Computed values

Compound  Space group  Functional  Magnetic anisotropy energy density [MJ/m³]  Anisotropy energy E_ani [meV per magnetic atom]  Spin contribution to the magnetization [T]
Mn3Pd4Ge  I4/mmm, No. 139  r2SCAN+SOC  -0.65  -0.16  0.45